substitutional fluorine impurity (F_O) in low-density (5.53 g cm⁻³) amorphous InGaZnO₄, at an O site originally bonded to Ga at 1.83 Å, Zn at 1.98 Å, In at 2.16 Å, Zn at 2.49 Å by HSE06 (relaxed in HSE06) (remark: a learned potential made the glass; not checked against measurements; one site in one model) → energy of reaction of ½F₂ with the oxygen vacancy of charge 0 to give a filled site of charge +1 (Fermi level at the bottom of the conduction band, negative if energetically favourable) -4.32 eV, energy of reaction of ½F₂ with the oxygen vacancy of charge +2 to give a filled site of charge +1 (Fermi level at the bottom of the conduction band, negative if energetically favourable) -5.35 eV
Cl_O in amorphous In-Ga oxide (In:Ga = 1:1), at an O site originally bonded to Ga at 1.84 Å, Ga at 1.84 Å, In at 2.18 Å by HISS (remark: a learned potential made the glass; not checked against measurements; one site in one model) → energy of reaction of ½Cl₂ with the oxygen vacancy of charge 0 to give a filled site of charge +1 (Fermi level at the bottom of the conduction band, negative if energetically favourable) -1.87 eV, energy of reaction of ½Cl₂ with the oxygen vacancy of charge +2 to give a filled site of charge +1 (Fermi level at the bottom of the conduction band, negative if energetically favourable) -1.94 eV
F_O in amorphous In-Zn oxide (In:Zn = 1:3), at an O site originally bonded to Zn at 2.02 Å, In at 2.11 Å, In at 2.11 Å, In at 2.45 Å by HSE (remark: a learned potential made the glass; not checked against measurements; one site in one model) → energy of reaction of ½F₂ with the oxygen vacancy of charge 0 to give a filled site of charge +1 (Fermi level at the bottom of the conduction band, negative if energetically favourable) -4.63 eV, energy of reaction of ½F₂ with the oxygen vacancy of charge +2 to give a filled site of charge +1 (Fermi level at the bottom of the conduction band, negative if energetically favourable) -3.70 eV
F_O in amorphous Ga-Zn oxide (Ga:Zn = 1:5), at an O site originally bonded to Ga at 1.82 Å, Zn at 1.96 Å, Zn at 2.02 Å, Zn at 2.38 Å by HSE06 (relaxed in HSE06) (remark: a learned potential made the glass; not checked against measurements; one site in one model) → energy of reaction of ½F₂ with the oxygen vacancy of charge 0 to give a filled site of charge +1 (Fermi level at the bottom of the conduction band, negative if energetically favourable) -3.72 eV, energy of reaction of ½F₂ with the oxygen vacancy of charge +2 to give a filled site of charge +1 (Fermi level at the bottom of the conduction band, negative if energetically favourable) -5.25 eV
fluorine substituting for oxygen in amorphous indium gallium zinc oxide (In:Ga:Zn = 2:1:3), at an O site originally bonded to Zn at 1.85 Å, Zn at 2.10 Å, In at 2.15 Å by DD-PBE0 (remark: a learned potential made the glass; not checked against measurements; one site in one model) → energy of reaction of ½F₂ with the oxygen vacancy of charge 0 to give a filled site of charge +1 (Fermi level at the bottom of the conduction band, negative if energetically favourable) -4.15 eV, energy of reaction of ½F₂ with the oxygen vacancy of charge +2 to give a filled site of charge +1 (Fermi level at the bottom of the conduction band, negative if energetically favourable) -4.67 eV
N_O in amorphous In-Zn oxide (In:Zn = 1:2), at an O site originally bonded to Zn at 1.86 Å, Zn at 1.90 Å, Zn at 1.90 Å by DD-PBE0 (remark: a learned potential made the glass; not checked against measurements, and a related check on crystals missed; one site in one model) → energy of reaction of ½N₂ with the oxygen vacancy of charge 0 to give a filled site of charge -1 (Fermi level at the bottom of the conduction band, negative if energetically favourable) 1.06 eV, energy of reaction of ½N₂ with the oxygen vacancy of charge +2 to give a filled site of charge -1 (Fermi level at the bottom of the conduction band, negative if energetically favourable) 0.04 eV
N_O in amorphous In-Zn oxide (In:Zn = 2:1), at an O site originally bonded to In at 2.10 Å, In at 2.18 Å, In at 2.26 Å, In at 2.26 Å by HSE06 (relaxed in HSE06) (remark: a learned potential made the glass; not checked against measurements, and a related check on crystals missed; one site in one model) → energy of reaction of ½N₂ with the oxygen vacancy of charge 0 to give a filled site of charge -1 (Fermi level at the bottom of the conduction band, negative if energetically favourable) 1.21 eV, energy of reaction of ½N₂ with the oxygen vacancy of charge +2 to give a filled site of charge -1 (Fermi level at the bottom of the conduction band, negative if energetically favourable) 1.91 eV
nitrogen substituting for oxygen in amorphous indium gallium zinc oxide (In:Ga:Zn = 3:1:1), at an O site originally bonded to Ga at 2.00 Å, In at 2.19 Å, In at 2.32 Å, In at 2.34 Å by HISS (remark: a learned potential made the glass; not checked against measurements, and a related check on crystals missed; one site in one model) → energy of reaction of ½N₂ with the oxygen vacancy of charge 0 to give a filled site of charge -1 (Fermi level at the bottom of the conduction band, negative if energetically favourable) -0.82 eV, energy of reaction of ½N₂ with the oxygen vacancy of charge +2 to give a filled site of charge -1 (Fermi level at the bottom of the conduction band, negative if energetically favourable) -0.60 eV
nitrogen substituting for oxygen in amorphous indium gallium zinc oxide (In:Ga:Zn = 5:1:3), at an O site originally bonded to Zn at 1.90 Å, Zn at 2.10 Å, In at 2.11 Å, In at 2.15 Å by DD-PBE0 (remark: a learned potential made the glass; not checked against measurements, and a related check on crystals missed; one site in one model) → energy of reaction of ½N₂ with the oxygen vacancy of charge 0 to give a filled site of charge -1 (Fermi level at the bottom of the conduction band, negative if energetically favourable) 0.63 eV, energy of reaction of ½N₂ with the oxygen vacancy of charge +2 to give a filled site of charge -1 (Fermi level at the bottom of the conduction band, negative if energetically favourable) -0.09 eV
N_O in amorphous In-Ga oxide (In:Ga = 1:2), at an O site originally bonded to Ga at 1.84 Å, Ga at 1.88 Å, In at 2.17 Å by HISS (remark: a learned potential made the glass; not checked against measurements, and a related check on crystals missed; one site in one model) → energy of reaction of ½N₂ with the oxygen vacancy of charge 0 to give a filled site of charge -1 (Fermi level at the bottom of the conduction band, negative if energetically favourable) -1.08 eV, energy of reaction of ½N₂ with the oxygen vacancy of charge +2 to give a filled site of charge -1 (Fermi level at the bottom of the conduction band, negative if energetically favourable) -0.19 eV
nitrogen incorporated in place of oxygen in the amorphous Ga₂O₃ network, at an O site originally bonded to Ga at 1.82 Å, Ga at 1.91 Å, Ga at 1.95 Å by HSE06 (relaxed in HSE06) (remark: a learned potential made the glass; not checked against measurements, and a related check on crystals missed; one site in one model) → energy of reaction of ½N₂ with the oxygen vacancy of charge 0 to give a filled site of charge -1 (Fermi level at the bottom of the conduction band, negative if energetically favourable) -0.22 eV, energy of reaction of ½N₂ with the oxygen vacancy of charge +2 to give a filled site of charge -1 (Fermi level at the bottom of the conduction band, negative if energetically favourable) -1.24 eV
F_O in amorphous In-Ga oxide (In:Ga = 2:1), at an O site originally bonded to Ga at 1.90 Å, In at 2.03 Å, In at 2.18 Å by HISS (remark: a learned potential made the glass; not checked against measurements; one site in one model) → energy of reaction of ½F₂ with the oxygen vacancy of charge 0 to give a filled site of charge +1 (Fermi level at the bottom of the conduction band, negative if energetically favourable) -4.68 eV, energy of reaction of ½F₂ with the oxygen vacancy of charge +2 to give a filled site of charge +1 (Fermi level at the bottom of the conduction band, negative if energetically favourable) -4.90 eV
chlorine substituting for oxygen in amorphous indium gallium zinc oxide (In:Ga:Zn = 3:2:1), at an O site originally bonded to Ga at 1.88 Å, Ga at 1.89 Å, In at 2.25 Å, In at 2.29 Å by DD-PBE0 (remark: a learned potential made the glass; not checked against measurements; one site in one model) → energy of reaction of ½Cl₂ with the oxygen vacancy of charge 0 to give a filled site of charge +1 (Fermi level at the bottom of the conduction band, negative if energetically favourable) -0.61 eV, energy of reaction of ½Cl₂ with the oxygen vacancy of charge +2 to give a filled site of charge +1 (Fermi level at the bottom of the conduction band, negative if energetically favourable) -1.76 eV
chlorine substituting for oxygen in amorphous indium gallium zinc oxide (In:Ga:Zn = 1:1:2), at an O site originally bonded to Ga at 1.90 Å, Zn at 2.08 Å, In at 2.09 Å, Zn at 2.25 Å by HSE06 (relaxed in HSE06) (remark: a learned potential made the glass; not checked against measurements; one site in one model) → energy of reaction of ½Cl₂ with the oxygen vacancy of charge 0 to give a filled site of charge +1 (Fermi level at the bottom of the conduction band, negative if energetically favourable) -1.36 eV, energy of reaction of ½Cl₂ with the oxygen vacancy of charge +2 to give a filled site of charge +1 (Fermi level at the bottom of the conduction band, negative if energetically favourable) -1.62 eV
N_O in amorphous In-Zn oxide (In:Zn = 1:5), at an O site originally bonded to Zn at 1.95 Å, Zn at 1.96 Å, Zn at 1.96 Å, Zn at 2.01 Å by DD-PBE0 (remark: a learned potential made the glass; not checked against measurements, and a related check on crystals missed; one site in one model) → energy of reaction of ½N₂ with the oxygen vacancy of charge 0 to give a filled site of charge -1 (Fermi level at the bottom of the conduction band, negative if energetically favourable) 0.06 eV, energy of reaction of ½N₂ with the oxygen vacancy of charge +2 to give a filled site of charge -1 (Fermi level at the bottom of the conduction band, negative if energetically favourable) 0.14 eV
N_O in amorphous In-Ga oxide (In:Ga = 1:5), at an O site originally bonded to Ga at 1.82 Å, Ga at 1.85 Å, In at 2.13 Å by HSE (remark: a learned potential made the glass; not checked against measurements, and a related check on crystals missed; one site in one model) → energy of reaction of ½N₂ with the oxygen vacancy of charge 0 to give a filled site of charge -1 (Fermi level at the bottom of the conduction band, negative if energetically favourable) -0.47 eV, energy of reaction of ½N₂ with the oxygen vacancy of charge +2 to give a filled site of charge -1 (Fermi level at the bottom of the conduction band, negative if energetically favourable) -2.34 eV